DFT results

Q: What does r2SCAN+rVV10 give for Pnma CaZrO3(100) on P42/mnm IrO2(100) (remark: this method missed its lab check)?
A: The static ε_zz of the film (z along the normal) is 27.9.

Q: What does r2SCAN+rVV10 give for Fm-3m HfO2(111), distorted by relaxation, on I41/amd Mo2N(001) (remark: it rests on a soft mode; this method missed its lab check)?
A: The static ε_zz of the film (z along the normal) is 38.9.

Task: estimate the r2SCAN+rVV10 result for Fm-3m BaF2(110) on P63/mmc Ru(10-10) (remark: this method missed its lab check).
Answer: static ε_zz of the film (z along the normal) 7.41

Q: What does r2SCAN+rVV10 give for P4/nmm LaOBr(001) on Fm-3m TiC(100) (remark: this method missed its lab check)?
A: The static ε_zz of the film (z along the normal) is 11.1.

Task: estimate the r2SCAN+rVV10 result for P4/nmm LaOF(001) on Fm-3m Pt(100) (remark: this method missed its lab check).
Answer: static ε_zz of the film (z along the normal) 10.7

Task: estimate the r2SCAN+rVV10 result for Pmc21 ScAlN2(110) on Fm-3m Al(110) (remark: carriers leaked into the film; this method missed its lab check).
Answer: static ε_zz of the film (z along the normal) 10.3

Q: What does r2SCAN+rVV10 give for Fd-3m C(111) on Im-3m Mo(111) (remark: this method missed its lab check)?
A: The static ε_zz of the film (z along the normal) is 5.91.

Q: What does r2SCAN+rVV10 give for P3121 GeO2(10-10) on Fm-3m Pd(111) (remark: this method missed its lab check)?
A: The static ε_zz of the film (z along the normal) is 6.42.